Q: What does r2SCAN+rVV10 with HSE06 band edges give for C2/m Ni3Sn4(100) on C2/m As2Te3(100) (remark: this method failed a lab check: a barrier's change between two metals on one substrate)?
A: The electron injection barrier is 0.18 eV and the hole injection barrier is 0.48 eV.

Q: What does r2SCAN with hybrid band edges give for amorphous Sc2Si2O7 on GaAs (remark: a learned potential made the glass; this method failed its lab check)?
A: The electron barrier height is 2.485 eV and the hole barrier height is 3.744 eV.

Q: What does r2SCAN with hybrid band edges give for the a-Sc₀.₈Ta₀.₂O₁.₇/InAs interface (remark: a learned potential made the glass; this method failed its lab check)?
A: The electron barrier height is 3.266 eV and the hole barrier height is 2.305 eV.

Q: What does r2SCAN with HSE06 band edges give for the RhGa/Ge(100) contact (remark: this method failed its lab check)?
A: The electron injection barrier is 0.57 eV and the hole injection barrier is 0.08 eV.

Task: estimate the r2SCAN with HSE06 band edges result for the TiCo₃/α-Ga₂O₃(0001) contact (remark: this method failed its lab check).
Answer: electron injection barrier 0.20 eV and hole injection barrier 4.43 eV

Task: estimate the r2SCAN with HSE06 band edges result for the FeGe/AlGaN₂(101̄0) contact (remark: this method failed its lab check).
Answer: electron injection barrier 1.63 eV and hole injection barrier 2.55 eV

Q: What does r2SCAN+rVV10 with HSE06 band edges give for Pnma NiGe(001) on P63mc GaN(11-20) (remark: this method failed a lab check: a barrier's change between two metals on one substrate)?
A: The electron injection barrier is 1.22 eV and the hole injection barrier is 1.97 eV.

Q: What does r2SCAN+rVV10 with HSE06 band edges give for cubic Cu₃Au(100) on top of cubic Si(100) (remark: this method failed a lab check: a barrier's change between two metals on one substrate)?
A: The electron injection barrier is 0.49 eV and the hole injection barrier is 0.62 eV.

Task: estimate the r2SCAN with HSE06 band edges result for PdSi on Si(110), with segregated Zr (remark: this method failed its lab check).
Answer: electron injection barrier 0.41 eV and hole injection barrier 0.70 eV

Q: What does r²SCAN give for Bi-doped type-A CoSi₂/Si(111) interface (Bi on Si site) (1.95×10¹⁴ atoms/cm²) (remark: an idealized interface; this method failed its lab check)?
A: The barrier height for electrons (Φ_B,n) is 0.12 eV and the Schottky barrier height for holes is 0.65 eV.

Q: What does r2SCAN with HSE06 band edges give for the HfPd₃/Si(111) contact (remark: this method failed its lab check)?
A: The electron injection barrier is 0.58 eV and the hole injection barrier is 0.53 eV.

Task: estimate the r2SCAN+rVV10 with HSE06 band edges result for hexagonal AuSn(101̄1) on top of cubic GeTe(100) (remark: this method failed a lab check: a barrier's change between two metals on one substrate).
Answer: electron injection barrier 0.35 eV and hole injection barrier -0.07 eV

Q: What does r2SCAN with HSE06 band edges give for the Y₃Si₅/Si(111) contact, with Bi segregation (remark: this method failed its lab check)?
A: The electron injection barrier is 0.04 eV and the hole injection barrier is 1.07 eV.

Q: What does r2SCAN with HSE06 band edges give for the NiSi/Si(110) contact, with Be segregation (remark: this method failed its lab check)?
A: The electron injection barrier is 0.51 eV and the hole injection barrier is 0.61 eV.

Task: estimate the r2SCAN+rVV10 with HSE06 band edges result for P21/c MoO2(10-1) on Pbca HfO2(011) (remark: this method failed a lab check: a barrier's change between two metals on one substrate).
Answer: electron injection barrier 2.82 eV and hole injection barrier 3.19 eV

Task: estimate the r2SCAN with hybrid band edges result for the a-Hf₀.₈Be₀.₂O₁.₈/4H-SiC interface (remark: a learned potential made the glass; this method failed a lab check: barrier for electrons).
Answer: electron barrier height 1.034 eV